{"compound": "CdZn3S2Se2", "space_group": "P3m1", "method": "Stillinger-Weber (force field)", "remark": "without LO-TO splitting", "highest zone-center phonon frequency [cm-1]": 449}